Computed values

r²SCAN predicts that Ca2GaAl7 in P4mm has a formation energy from the elements of -0.3 eV atom⁻¹.
r²SCAN gives Ti2Pd9In in P4/mmm, No. 123 a formation energy from the elements of -0.6 eV atom⁻¹.
r²SCAN gives La3ZnSn in C2/m, No. 12 a formation energy from the elements of -0.5 eV atom⁻¹.
r2SCAN+U predicts that NaTl2CeBr6 in P2_1/c, No. 14 has a formation energy from the elements of -1.7 eV atom⁻¹.
r²SCAN gives Ni6RhPd in P4/mmm, No. 123 a formation energy from the elements of 0.0 eV atom⁻¹.
r²SCAN predicts that CaHgSi in Cmcm has a formation energy from the elements of -0.5 eV atom⁻¹.
r²SCAN gives ZrAuAl in Pnma, No. 62 a formation energy from the elements of -0.7 eV atom⁻¹.
r2SCAN+rVV10 gives Tl6In3Br14 in P3, No. 143 a formation energy from the elements of -0.9 eV atom⁻¹.
r²SCAN predicts that TiTa3Ir4 in P4/mmm has a formation energy from the elements of -0.7 eV atom⁻¹.
r²SCAN predicts that ZrTi2O6 in P1 has a formation energy from the elements of -3.4 eV atom⁻¹.
r2SCAN+rVV10 predicts that Rb2CuAuI6 in C2/m, No. 12 has a formation energy from the elements of -0.8 eV atom⁻¹.
r2SCAN+rVV10 predicts that Ba8Sb5S in I-4, No. 82 has a formation energy from the elements of -1.4 eV atom⁻¹.